Simulation summary

MoOCl2 on the (111) surface of molybdenum by rev-vdW-DF2 => shortest molybdenum-molybdenum bond from adsorbate to surface 2.56 Å, shortest Cl-Mo distance (adsorbate Cl, surface Mo) 2.40 Å, shortest O-Mo distance (adsorbate O, surface Mo) 2.03 Å, r_max(Mo–Cl), adsorbate-internal bonds 2.56 Å, r(Mo–O) within the adsorbate 1.98 Å